First-principles data

formula & space group & theory & calculated VBM–CBM gap [eV] & observed \\
\hline
GdTa$_{3}$O$_{9}$ (gadolinium tantalum oxide) & P2$_{1}$/m, No. 11 & HSE06 & 4.92 & - \\
Fe1 Ni1 O5 P1 & Pnma, No. 62 & r2SCAN+U+rVV10 & 2.48 & - \\
CaSnO3 & Cmcm & HSE06 & 4.39 & CaSnO3 (perovskite, Pnma): optical gap 4.44 eV \\
Ge1 O4 Ti1 & I4$_{1}$md, No. 109 & HSE06 & 3.16 & - \\
As3 Ga5 Te3 & Pc, No. 7 & HSE06 & 0.69 & - \\
Mo6Co7 & R-3m & GGA-PBEsol & 0.00 & - \\
Ba1 Hf1 O9 Si3 & P$\bar{6}$c2, No. 188 & r2SCAN0 & 7.54 & - \\
Ti$_{3}$SnO$_{8}$ (titanium tin oxide) & P2/m, No. 10 & DD-RSH-CAM with spin-orbit coupling & 4.31 & - \\